Computed values

compound  case  theory  remark  thermodynamic charge-state transition energy (+2/+1) from the top of the silicon valence band [eV]  thermodynamic charge-state transition energy (+1/0) from the top of the silicon valence band [eV]  thermodynamic charge-state transition energy (0/-1) from the top of the silicon valence band [eV]  thermodynamic charge-state transition energy (-1/-2) from the top of the silicon valence band [eV]
a Si vacancy near the interface of SiO2 on Si(110)  8.6 Å into the Si from interface 1, at a site bonded to 4 Si  HISS  one site in one model; the same calculation in HSE06 missed its lab check  0.00  0.38  0.96  1.27